crystal & case & functional & remark & result \\
\hline
CH3C(CH)OH adsorbed on Si-terminated CoSi2(111) & - & rev-vdW-DF2 & this method missed its lab check & formation energy (against CH4(g), H2O(g) and H2(g)) 2.66 eV \\
gaseous SiMe2I2 & name: diiododimethylsilane & ωB97X-D3(BJ) & - & Hirshfeld charge on the Si atom 0.29 e; Hirshfeld charge on each methyl ligand -0.06 e; Hirshfeld charge on each I atom -0.09 e \\